DFT results

1. saddle point for the gas-phase MoOF4 + Al(C2H5)3 → MoO(C2H5)F3 + Al(C2H5)2F ligand-exchange reaction, 2-step reaction in the singlet state, step 2: ωB97X-D3(BJ) magnitude of ν_imag 64 cm-1, total Hirshfeld charge of the reactant 1 fragment -0.18 e
2. transition state of the gas-phase protolysis Ni(CH2CHCH2)Cp + HBr → NiCpBr + CH3CHCH2, triplet pathway: ωB97X-D3(BJ) magnitude of ν_imag 53 cm-1, total Hirshfeld charge of the reactant 1 fragment -0.05 e, total spin population on the atoms of the first reactant 1.96
3. the transition state of the gas-phase oxidative addition PtCl2(CO)2 + H2S → PtH(SH)Cl2(CO)2, singlet path: ωB97X-D3(BJ) magnitude of ν_imag 823 cm-1, total Hirshfeld charge of the reactant 1 fragment -0.04 e
4. transition state of the gas-phase addition Mo((CH3)3CN)2Cl2 + SiH4 → Mo((CH3)3CNH)((CH3)3CN)(SiH3)Cl2, reaction path with spin multiplicity 1: ωB97X-D3(BJ) magnitude of ν_imag 1219 cm-1, r(Mo–H) for the extra bond linking the two reactants 1.79 Å, Mayer bond order of the additional Mo–H bond between the two reactants 0.31, r(Cl–Si) for the extra bond linking the two reactants 2.86 Å, Mayer bond order of the additional Cl–Si bond between the two reactants 0.13, total Hirshfeld charge of the reactant 1 fragment 0.00 e
5. the second transition state in the aqueous cleavage of the Sc-N bond of Sc(OH)2(H2O)-NHSc(OH)2(H2O) (a cluster model of ScN) by HCl, 3 further explicit waters, etchant at 1 mol/L, its parts already together, a path on which the metal first binds the new group; at this point: Sc-N breaks and H transfer: B3LYP-D4/C-PCM magnitude of the imaginary frequency ν‡ 459 cm-1
6. transition state of the gas-phase ligand exchange SiH(N(CH3)2)3 + Zn(C2H5)2 → Si(CH2CH3)(N(CH3)2)3 + ZnH(C2H5), reaction path with spin multiplicity 1: ωB97X-D3(BJ) magnitude of ν_imag 188 cm-1, r(N–Zn) for the extra bond linking the two reactants 2.10 Å, Mayer bond order of the additional N–Zn bond between the two reactants 0.39, r(Si–Zn) for the extra bond linking the two reactants 2.45 Å, Mayer bond order of the additional Si–Zn bond between the two reactants 0.21, total Hirshfeld charge of the reactant 1 fragment -0.03 e
7. transition state for the gas-phase protolysis reaction W(CH3)6 + HI → W(CH3)5I + CH4, reaction path with spin multiplicity 1: ωB97X-D3(BJ) magnitude of ν_imag 125 cm-1, total Hirshfeld charge of the reactant 1 fragment -0.07 e
8. Ga(OH)2(H2O)-NHGa(OH)2(H2O) cluster model of GaN at the first transition state of gallium–nitrogen bond scission by H2PO4⁻ in water, 3 further explicit waters, etchant at 1 mol/L, a path on which the metal first binds the new group; at this point: Ga-O forms: B3LYP-D4/C-PCM magnitude of the imaginary frequency ν‡ 64 cm-1
9. transition state for the gas-phase protolysis reaction Ti(CH3)Cl3 + H2O2 → Ti(CH3)(OOH)Cl2 + HCl, reaction path with spin multiplicity 1: ωB97X-D3(BJ) magnitude of ν_imag 554 cm-1, total Hirshfeld charge of the reactant 1 fragment -0.09 e
10. transition state for the gas-phase protolysis reaction BHCl2 + H2 → BH2Cl + HCl, reaction path with spin multiplicity 1: ωB97X-D3(BJ) magnitude of ν_imag 950 cm-1, r(B–H) for the extra bond linking the two reactants 1.47 Å, Mayer bond order of the additional B–H bond between the two reactants 0.18, total Hirshfeld charge of the reactant 1 fragment -0.13 e
11. transition state for the oxidative addition reaction CoH(PF3)3 + NH3 → CoH2(NH2)(PF3)3 in the gas phase, quintet path: ωB97X-D3(BJ) magnitude of ν_imag 440 cm-1, r(P–H) for the extra bond linking the two reactants 1.82 Å, Mayer bond order of the additional P–H bond between the two reactants 0.47, total Hirshfeld charge of the reactant 1 fragment 0.03 e, total spin population on the atoms of the first reactant 3.33
12. saddle point for the gas-phase Pt(CH2CHCH2)2 + GeH4 → PtH(CH2CHCH2) + GeH3CH2CHCH2 ligand-exchange reaction, 2-step reaction in the singlet state, step 1: ωB97X-D3(BJ) magnitude of ν_imag 68 cm-1, r(Pt–Ge) for the extra bond linking the two reactants 2.83 Å, Mayer bond order of the additional Pt–Ge bond between the two reactants 0.24, total Hirshfeld charge of the reactant 1 fragment 0.02 e
13. transition state for the gas-phase protolysis reaction SiHClI2 + HCl → SiCl2I2 + H2, reaction path with spin multiplicity 1: ωB97X-D3(BJ) magnitude of ν_imag 952 cm-1, r(Si–H) for the extra bond linking the two reactants 1.81 Å, Mayer bond order of the additional Si–H bond between the two reactants 0.20, total Hirshfeld charge of the reactant 1 fragment 0.11 e
14. transition state for the gas-phase protolysis reaction WCl6 + H2O2 → W(OOH)Cl5 + HCl, reaction path with spin multiplicity 1: ωB97X-V magnitude of ν_imag 690 cm-1, total Hirshfeld charge of the reactant 1 fragment -0.01 e
15. aqueous-phase TS2 for H3O⁺ acid hydrolysis of the Al-Sb bond in the AlSb model cluster Al(OH)2(H2O)-SbH2, 3 further explicit waters, etchant at 1 mol/L, hydrolysis; at this point: H transfer: B3LYP-D4/C-PCM magnitude of the imaginary frequency ν‡ 1279 cm-1
16. transition state for the gas-phase protolysis reaction HfCl3F + HF → HfCl2F2 + HCl, reaction path with spin multiplicity 1: ωB97X-D3(BJ) magnitude of ν_imag 458 cm-1, total Hirshfeld charge of the reactant 1 fragment 0.03 e
17. the transition state of the gas-phase oxidative addition Mo(CH2CHCHCH2)2 + CH4 → MoH(CH2CHCHCH2)2(CH3), singlet path, step 2 of 2: ωB97X-D3(BJ) magnitude of ν_imag 745 cm-1, total Hirshfeld charge of the reactant 1 fragment 0.06 e
18. the transition state of the gas-phase protolysis B(CH3)3 + N2H4 → B(CH3)2(NHNH2) + CH4, singlet path: ωB97X-D3(BJ) magnitude of ν_imag 1470 cm-1, r(B–H) for the extra bond linking the two reactants 1.43 Å, Mayer bond order of the additional B–H bond between the two reactants 0.19, total Hirshfeld charge of the reactant 1 fragment -0.11 e
19. transition state for the gas-phase protolysis reaction SiH2F2 + H2 → SiH3F + HF, reaction path with spin multiplicity 1: ωB97X-D3(BJ) magnitude of ν_imag 1035 cm-1, r(Si–H) for the extra bond linking the two reactants 1.77 Å, Mayer bond order of the additional Si–H bond between the two reactants 0.21, total Hirshfeld charge of the reactant 1 fragment -0.11 e
20. transition state for the gas-phase abstraction reaction Ta(CH3)3Cl2 + OH → Ta(CH2)(CH3)2Cl2 + H2O, on the doublet potential energy surface: ωB97X-D3(BJ) magnitude of ν_imag 1380 cm-1, r(Ta–O) for the extra bond linking the two reactants 2.17 Å, Mayer bond order of the additional Ta–O bond between the two reactants 0.60, total Hirshfeld charge of the reactant 1 fragment 0.11 e, total spin population on the atoms of the first reactant 0.92
21. transition state for the gas-phase protolysis reaction W(OH)Br4 + H2O → W(OH)2Br3 + HBr, on the doublet potential energy surface: ωB97X-D3(BJ) magnitude of ν_imag 637 cm-1, total Hirshfeld charge of the reactant 1 fragment -0.03 e, total spin population on the atoms of the first reactant 0.99
22. the transition state of the gas-phase abstraction Cu(P(CH3)3)(acac) + Cl → Cu(CH3C(O)CHC(CH2)O)(P(CH3)3) + HCl, doublet path; acac: acetylacetonate: ωB97X-D3(BJ) magnitude of ν_imag 889 cm-1, total Hirshfeld charge of the reactant 1 fragment 0.22 e, total spin population on the atoms of the first reactant 0.58
23. transition state of the gas-phase ligand exchange MoH2(EtCp)2 + AlH3 → MoH3(EtCp) + AlH2(EtCp), 2-step reaction in the singlet state, step 2: ωB97X-D3(BJ) magnitude of ν_imag 137 cm-1, r(Mo–Al) for the extra bond linking the two reactants 2.93 Å, Mayer bond order of the additional Mo–Al bond between the two reactants 0.29, r(H–Al) for the extra bond linking the two reactants 2.14 Å, Mayer bond order of the additional H–Al bond between the two reactants 0.17, total Hirshfeld charge of the reactant 1 fragment 0.17 e
24. the first transition state in the aqueous cleavage of the In-N bond of In(OH)2(H2O)-NHIn(OH)2(H2O) (a cluster model of InN) by H2O2 (keeping its O-O bond), 3 further explicit waters, etchant at 1 mol/L, a path on which the metal first binds the new group; at this point: In-O forms and H transfer: B3LYP-D4/C-PCM magnitude of the imaginary frequency ν‡ 710 cm-1, r(In–O, forming) 2.396 Å, angle between the incoming and leaving groups at the reaction center 80 °